Calculated properties

the interface formed by the (0001) surface of hcp ruthenium and the (111) surface of fcc rhodium (the lowest in energy of 3 small samples, listed from the bottom up, strained by up to 0.3%, close-packed rows parallel, with about 25% of the atoms exchanged at random between the two interfacial planes) was studied in PBEsol + Landauer transport (remark: the same calculation in r2SCAN missed its lab check on sharp joins of pure metals; the mixing is imposed, and needn't be stable), where its specific resistance equals 0.306 fΩ m², its mean electron reflection probability (incident from the lower Ru) equals 28.8 %, its mean electron reflection probability (incident from the upper Rh) equals 44.9 % and its Landauer conductance per area equals 1.203 ×10¹⁵ S/m². Within PBEsol + Landauer transport, the N-terminated rock-salt TaN(111) / bcc W(110) junction (listed from the bottom up, matched at 5:6 surface cells, strained by up to 1%, each crystal's close-packed rows turned from the last one's by 19°) (remark: the same calculation in r2SCAN missed its lab check on sharp joins of pure metals; an idealized interface) is found to have a specific resistance of 1.94 fΩ m², a mean electron reflection probability (incident from the lower TaN) of 78.6 %, a mean electron reflection probability (incident from the upper W) of 60.5 % and a Landauer conductance per area of 0.3590 ×10¹⁵ S/m². the fcc-Al Σ5 [001]/(210) STGB was studied in r²SCAN + Landauer transport (remark: this method missed its lab check), where its specific resistance equals 0.436 fΩ m², its mean electron reflection probability equals 38.1 % and its Landauer conductance per area equals 0.8745 ×10¹⁵ S/m². Within LAK + Landauer transport, 3.5 O atoms per nm² between two hcp Ru(0001) crystals (layers listed bottom to top, close-packed directions aligned) (remark: the same calculation in r2SCAN missed its lab check on sharp joins of pure metals; an idealized interface) is found to have a specific resistance of 0.195 fΩ m², a mean electron reflection probability of 25.0 % and a Landauer conductance per area of 1.281 ×10¹⁵ S/m². Within LAK + Landauer transport, the C11b MoSi2(110) / 4 atomic planes of hcp Ru(0001) / C11b MoSi2(110) junction (bottom-up layer order, 1:3:1 surface-cell ratio, up to 2.4% applied strain, close-packed rows parallel) (remark: the same calculation in r2SCAN missed its lab check on sharp joins of pure metals; an idealized interface; sensitive to the cell, as the crystal has few channels) is found to have a specific resistance of 24.5 fΩ m², a mean electron reflection probability of 72.2 % and a Landauer conductance per area of 0.02951 ×10¹⁵ S/m². the interface between bcc tungsten (110) and fcc rhodium (111) (stacking from bottom to top, 5:6 coincidence cell, strain ≤ 1.9%, close-packed rows rotated by 19° from one crystal to the next) was studied in LAK + Landauer transport (remark: the same calculation in r2SCAN missed its lab check; an idealized interface; a lower structure may exist), where its specific resistance equals 1.68 fΩ m², its mean electron reflection probability (incident from the lower W) equals 44.0 %, its mean electron reflection probability (incident from the upper Rh) equals 83.3 % and its Landauer conductance per area equals 0.3783 ×10¹⁵ S/m². the bcc Mo(110) / Ir2Si-terminated MnP-type IrSi(101) junction (bottom layer first, 15 lower to 4 upper surface cells, strain at most 2.7%, close-packed rows parallel) was studied in r²SCAN + Landauer transport (remark: this method missed its lab check on sharp joins of pure metals; an idealized interface; may not be converged; a lower structure may exist), where its specific resistance equals 4.48 fΩ m², its mean electron reflection probability (incident from the lower Mo) equals 87.7 %, its mean electron reflection probability (incident from the upper IrSi) equals 39.4 % and its Landauer conductance per area equals 0.1419 ×10¹⁵ S/m². the Σ15 (5-12)[11-2] symmetric tilt grain boundary in rock-salt TiN was studied in LAK + Landauer transport (remark: the same calculation in r2SCAN missed its lab check on pure metals' clean boundaries), where its specific resistance equals 2.45 fΩ m², its mean electron reflection probability equals 75.0 % and its Landauer conductance per area equals 0.3061 ×10¹⁵ S/m². the Σ31 (651)[-111] symmetric tilt grain boundary in bcc Mo was studied in PBEsol + Landauer transport (remark: the same calculation in r2SCAN missed its lab check), where its specific resistance equals 0.605 fΩ m², its mean electron reflection probability equals 42.4 % and its Landauer conductance per area equals 0.7006 ×10¹⁵ S/m². a junction of two Si-terminated CaF2-type CoSi2(111) electrodes separated by a layer of C with an areal density of 3.3 atoms nm⁻² (bottom-to-top order, close-packed directions parallel, both leads aligned) was studied in LAK + Landauer transport (remark: the same calculation in r2SCAN missed its lab check on sharp joins of pure metals; an idealized interface; a lower structure may exist), where its specific resistance equals 1.17 fΩ m², its mean electron reflection probability equals 49.0 % and its Landauer conductance per area equals 0.4186 ×10¹⁵ S/m². Within r²SCAN + Landauer transport, the fcc Ir(111) / melt-quenched TaN (≈ 20 Å) / fcc Ir(111) trilayer (mean of 3 small samples, listed from the bottom up, close-packed rows parallel, the two leads aligned) (remark: this method missed its lab check on sharp joins of pure metals; a learned potential made the glass) is found to have a specific resistance of 8.34 fΩ m². the hcp Ru(0001) / 7 atomic planes of Ti-terminated rock-salt TiN(111) / hcp Ru(0001) junction (listed from the bottom up, matched at 9:7:9 surface cells, strained by up to 1.6%, each crystal's close-packed rows turned from the last one's by 19° then 19°) was studied in LAK + Landauer transport (remark: the same calculation in r2SCAN missed its lab check on sharp joins of pure metals; an idealized interface), where its specific resistance equals 2.09 fΩ m², its mean electron reflection probability equals 78.2 % and its Landauer conductance per area equals 0.3745 ×10¹⁵ S/m². Within r²SCAN + Landauer transport, the CsCl-type NiAl(110) / Si-terminated fluorite NiSi2(111) junction (listed from the bottom up, matched at 12:11 surface cells, strained by up to 1.8%, each crystal's close-packed rows turned from the last one's by 6°) (remark: this method missed its lab check on sharp joins of pure metals; an idealized interface) is found to have a specific resistance of 3.70 fΩ m², a mean electron reflection probability (incident from the lower NiAl) of 80.8 %, a mean electron reflection probability (incident from the upper NiSi2) of 64.8 % and a Landauer conductance per area of 0.1966 ×10¹⁵ S/m². the bcc Mo(110) / Os2Al3-type Os2Al3(110) junction (stacking from bottom to top, 13:3 coincidence cell, strain ≤ 1.9%, close-packed rows rotated by 2° from one crystal to the next) was studied in LAK + Landauer transport (remark: the same calculation in r2SCAN missed its lab check on sharp joins of pure metals; an idealized interface), where its specific resistance equals 2.95 fΩ m², its mean electron reflection probability (incident from the lower Mo) equals 78.9 %, its mean electron reflection probability (incident from the upper Os2Al3) equals 57.2 % and its Landauer conductance per area equals 0.2305 ×10¹⁵ S/m². Within r²SCAN + Landauer transport, the hcp Ru(0001) / L12 Al3Zr(111) junction (stacking from bottom to top, 13:3 coincidence cell, strain ≤ 1.3%, close-packed rows rotated by 16° from one crystal to the next) (remark: this method missed its lab check on sharp joins of pure metals; an idealized interface) is found to have a specific resistance of 1.74 fΩ m², a mean electron reflection probability (incident from the lower Ru) of 77.7 %, a mean electron reflection probability (incident from the upper Al3Zr) of 51.8 % and a Landauer conductance per area of 0.3728 ×10¹⁵ S/m². Within LAK + Landauer transport, the fcc Ir(111) / δ-Ni2Si(010) junction (stacking from bottom to top, 11:2 coincidence cell, strain ≤ 2%, close-packed rows rotated by 1° from one crystal to the next) (remark: the same calculation in r2SCAN missed its lab check on sharp joins of pure metals; an idealized interface; may not be converged) is found to have a specific resistance of 1.21 fΩ m², a mean electron reflection probability (incident from the lower Ir) of 76.3 %, a mean electron reflection probability (incident from the upper Ni2Si) of 31.3 % and a Landauer conductance per area of 0.4442 ×10¹⁵ S/m². Within PBEsol + Landauer transport, the fcc Cu(111) / Y-terminated C15 Al2Y(111) junction (stacking from bottom to top, 19:4 coincidence cell, strain ≤ 0.4%, close-packed rows rotated by 23° from one crystal to the next) (remark: the same calculation in r2SCAN missed its lab check on sharp joins of pure metals; an idealized interface) is found to have a specific resistance of 1.63 fΩ m², a mean electron reflection probability (incident from the lower Cu) of 72.2 %, a mean electron reflection probability (incident from the upper Al2Y) of 29.0 % and a Landauer conductance per area of 0.3093 ×10¹⁵ S/m². Within r²SCAN + Landauer transport, the Σ21 (4-21)[11-2] symmetric tilt grain boundary in CsCl-type RhAl (remark: this method missed its lab check on pure metals' clean boundaries; may not be converged) is found to have a specific resistance of 3.91 fΩ m², a mean electron reflection probability of 62.9 % and a Landauer conductance per area of 0.1609 ×10¹⁵ S/m². Within LAK + Landauer transport, the MoP (20-21) twin boundary (WC type) (remark: the same calculation in r2SCAN missed its lab check on pure metals' clean boundaries) is found to have a specific resistance of 1.82 fΩ m², a mean electron reflection probability of 53.0 % and a Landauer conductance per area of 0.2914 ×10¹⁵ S/m². hcp ruthenium(0001) / CrB-structured HfAl(001) (bottom layer first, 8 lower to 3 upper surface cells, strain at most 2%, close-packed rows parallel) was studied in LAK + Landauer transport (remark: the same calculation in r2SCAN missed its lab check on sharp joins of pure metals; an idealized interface), where its specific resistance equals 2.68 fΩ m², its mean electron reflection probability (incident from the lower Ru) equals 85.7 %, its mean electron reflection probability (incident from the upper HfAl) equals 43.3 % and its Landauer conductance per area equals 0.2404 ×10¹⁵ S/m². Within LAK + Landauer transport, the Σ31 (7-32)[11-2] symmetric tilt grain boundary in CsCl-type NiAl (remark: the same calculation in r2SCAN missed its lab check on pure metals' clean boundaries; a lower structure may exist) is found to have a specific resistance of 0.576 fΩ m², a mean electron reflection probability of 37.0 % and a Landauer conductance per area of 0.6429 ×10¹⁵ S/m². the asymmetric 35.4° grain boundary (1 -4 1)/(-11 -4 5) (Σ27) in L12 Al3Lu was studied in r²SCAN + Landauer transport (remark: this method missed its lab check on pure metals' clean boundaries), where its specific resistance equals 1.77 fΩ m², its mean electron reflection probability (incident from the (1 -4 1) grain) equals 50.4 %, its mean electron reflection probability (incident from the (-11 -4 5) grain) equals 49.7 % and its Landauer conductance per area equals 0.2834 ×10¹⁵ S/m². the Σ3 (112)[1-10] symmetric tilt grain boundary in rock-salt TiC was studied in PBEsol + Landauer transport (remark: the same calculation in r2SCAN missed its lab check on pure metals' clean boundaries), where its specific resistance equals 24.5 fΩ m², its mean electron reflection probability equals 88.8 % and its Landauer conductance per area equals 0.03632 ×10¹⁵ S/m². Within PBEsol + Landauer transport, the bcc Mo(001) / 4 atomic planes of rock-salt TiN(001) / bcc Mo(001) junction (bottom-to-top order, ≤2.6% strain, close-packed directions aligned) (remark: the same calculation in r2SCAN missed its lab check on sharp joins of pure metals; an idealized interface) is found to have a specific resistance of 5.21 fΩ m², a mean electron reflection probability of 87.4 % and a Landauer conductance per area of 0.1678 ×10¹⁵ S/m².